formula & case & theory & remark & log10 of the equilibrium fractional coverage by the intact molecule, ignoring reactions (250 °C) \\
\hline
SiO$_2$(101) (α-cristobalite, NH$_2$ coverage 4.9 nm⁻²) & butanethiol adsorbed, 1.63 nm² cell, gas at 10 Pa & transition-state theory on r2SCAN+rVV10 & not checked against measurements; the slab has a lower form; the surface is metastable, as it has a lower form & -7.4 \\